DFT results

[DFT-r2SCAN] Zn4In2As3I5 in Pmm2: calculated least direct gap = 0.79 eV
[DFT-HSE06] Pd3P4S2 in #14: calculated least direct gap = 1.65 eV
[DFT-HSE06] CaAlTiN3 in Cc: calculated least direct gap = 3.92 eV, density = 3.34 g/cm³, energy above competing phases = 40 meV/atom
[HSE06+D3] SmInS3 (samarium indium sulfide) in #62 (remark: 4f levels left out): calculated least direct gap = 2.76 eV
[DFT-HSE06] CuCdSnGeSiAs5 in #1: calculated least direct gap = 0.65 eV
[DFT-HSE06] Cs2CdGeSe4 in #29: calculated least direct gap = 2.46 eV
[r2SCAN+rVV10] InSb2P3S12 in #82: calculated least direct gap = 2.03 eV
[r2SCAN+rVV10] Ba2GeAs4 in #122: calculated least direct gap = 0.81 eV